Calculated properties

H2 on Cl/Mo(321) at an Cl precoverage of 7.2 atoms/nm², 1.11 nm² surface supercell by RPBE//rev-vdW-DF2 (remark: a rough estimate, and no saddle) → energy to press the molecule through the layer, relative to the gas 0.63 eV